monoclinic Cu₄InGa₃O₈ (#10), gallium-site tin (Sn_Ga) (site 1 of 3), 1/6 substitution by GGA-PBEsol => energy of substitution 1.84 eV
monoclinic SnCSi₆ (#6) by GFN1-xTB (tight binding) => average volume per atom 20.0 Å³/atom
trigonal Ga₄Se₃S (#156), neutral sulfur vacancy (V_S), supercell size: 32 atoms by DFT-LDA (remark: doubtful) => calculated largest Eg near the Fermi energy 0.519 eV
(110)-oriented cubic AgSe surface (#216), 6.3-Å-thick slab by PW91 => average DOS within approximately ±0.2 eV of the Fermi level 1.397 states/eV per atom
orthorhombic Ni₂GaAs (#31) by PET-OMat-S (machine-learned potential) => E_form -0.32 eV/atom
orthorhombic InGaAl₁₀As₁₂ (#38) by r²SCAN => directional harmonic mean hole mass ⟨1/mh*⟩⁻¹ 0.267 m₀, excess enthalpy over a mechanical mixture of Pmm2 GaAl₅As₆ and Pmm2 InAl₅As₆ 0.779 meV per atom
(110)-oriented tetragonal InGaSe₂ surface (#123), 8.5-Å-thick slab by GGA-PBE (remark: doubtful: it includes the strain energy of another functional's geometry) => surface formation energy 0.17 J m-2
SrPd2As2 (P4/mmm) by AM05+SOC => average DOS within approximately ±0.4 eV of the Fermi level 0.428 states/eV per atom
tetragonal HfZrSi₂O₈ (#119), neutral silicon vacancy (V_Si) (site 2 of 2), supercell size: 36 atoms by GGA-PBE => calculated largest Eg near the Fermi energy 3.714 eV, calculated electronic gap between occupied and empty levels 0.000 eV
orthorhombic TiTaAl₆ (#65), neutral interstitial nitrogen (Nᵢ), pure-element reservoirs, 32-atom supercell by rSCAN (remark: doubtful: it includes the strain energy of another functional's geometry) => defect formation enthalpy ΔHf -0.13 eV
Hf2Si2PI (P4mm), neutral Hf vacancy (next to 4 I and 4 Si), 24-atom cell by GGA-PBE => average DOS within approximately ±0.4 eV of the Fermi level 0.319 states/eV per atom
WMo3S8 (Pmm2), neutral S interstitial, 24-atom cell by PBE0@PBE (remark: doubtful: the cells may differ in a second way, such as a distortion that only some of them made, so their differences needn't come from the stated change) => calculated largest Eg near the Fermi energy 1.641 eV, calculated electronic gap between occupied and empty levels 1.641 eV